| compound | case | theory | remark | shortest adsorbate-surface F(ads)···Hf(surf) contact (non-bonded) [angstrom] | largest change in C–F bond distance upon adsorption [angstrom] |
|---|---|---|---|---|---|
| CF4 adsorbed on fluorinated monoclinic HfO2(-111), with 18.3 F per nm² | coverage 0.76 per nm², intact | r2SCAN+rVV10 | the surface is metastable, as it has a lower form | 3.08 | 0.022 |